At the MS2 level, tetragonal Hf1 O4 Sn1 [P-4m2, no. 115] (at 12 GPa) shows a computed bandgap of 2.42 eV.